Computed values

Ca2AgRuO6 (R3), for T = 300 K by r2SCAN => lattice thermal conductivity 3.6 W/(m K), isotopically pure lattice thermal conductivity 3.6 W/(m K), lattice thermal conductivity in 100 nm grains 2.7 W/(m K), lattice thermal diffusivity 1.3 mm²/s, isochoric heat capacity 2.69 MJ/(m³ K), heat capacity weighted anharmonic linewidth percent of frequency 3.2